Computed values

Task: estimate the r2SCAN result for a (0 1 0)-oriented magnesium carbodiimide surface (Pnma, orthorhombic) (t$_{film}$ = 8.1 Å).
Answer: specific surface energy 0.82 J m-2

Q: What does r2SCAN give for the (10-10) surface of MnAl6Si2 (P-62m) (11.8 Å film)?
A: The specific surface energy is 0.92 J m-2.

Task: estimate the HSE06 result for the (110) surface of Sr4Mg5La (P4/mmm) (11.5 Å film) (remark: doubtful: it includes the strain energy of another functional's geometry).
Answer: specific surface energy 0.54 J m-2

Task: estimate the r2SCAN result for a (11$\bar{2}$0)-oriented ordered ScSe$_{0.5}$S$_{0.5}$ surface (P6$_{3}$/mmc, hexagonal) (t$_{film}$ = 9.2 Å).
Answer: specific surface energy 1.13 J m-2